1. chlorinated rutile TiO2(110), with 2.6 terminal Cl and 2.6 bridging Cl per nm², surface Ti atom (bonded to 5 O, and to F of the adsorbate; 2.4 Å below the adsorbate-free surface's top heavy atom) beside reacted F2 (split into 2 × F (on Ti)), coverage 0.87 per nm²: r2SCAN on r2SCAN+rVV10 geometries (remark: other products may be lower) Bader charge of Ti (ground state) 2.32 e, Bader charge of Ti (with the core hole, counting its charge) 2.12 e